{"formula": "normal Si–O bond near the SiO₂/SiC interface on the polar faces of the 4H polytype, in interface model 3", "case": "0.2 Å into the amorphous SiO2 from interface 1, the Si face, (0001), of 4H-SiC against SiO2, total charge 0, reaction: Si-O + NH3 → Si-NH2 + H-O", "xc": "RPBE", "remark": "one path at one site in one model; the bonds that change differ from those named; not checked against measurements", "energy of the initial state relative to the neutral site alone and NH3 in the gas [eV]": 0.33, "energy of the transition state relative to the neutral site alone and NH3 in the gas [eV]": 2.19, "energy of the final state relative to the neutral site alone and NH3 in the gas [eV]": 1.07}
{"formula": "regular Si–O bond near the SiO₂/GaN interface on the polar faces", "case": "1.3 Å into the amorphous SiO2 from interface 1, the Ga face, (0001), of GaN against SiO2, total charge 0, reaction: Si-O + NH3 → Si-NH2 + H-O", "xc": "r²SCAN", "remark": "one path at one site in one model; not checked against measurements", "energy of the initial state relative to the neutral site alone and NH3 in the gas [eV]": -1.57, "energy of the transition state relative to the neutral site alone and NH3 in the gas [eV]": 1.79, "energy of the final state relative to the neutral site alone and NH3 in the gas [eV]": -1.20}
{"formula": "a regular Al-O bond near the interface of Al2O3 on As-terminated In0.5Ga0.5As(001)", "case": "1.0 Å into the amorphous Al2O3 from interface 1, the upper As-terminated (001) face of In0.5Ga0.5As against Al2O3, total charge 0, reaction: Al-O + NH3 → Al-NH2 + H-O", "xc": "RPBE", "remark": "one path at one site in one model; the bonds that change differ from those named; an end point may not be fully relaxed; not checked against measurements", "energy of the initial state relative to the neutral site alone and NH3 in the gas [eV]": 0.27, "energy of the transition state relative to the neutral site alone and NH3 in the gas [eV]": 3.07}